Calculated properties

Task: estimate the PBE+D3(BJ) result for Sb4SSe2Te3 (space group #8).
Answer: atomic volume 28.4 Å3/atom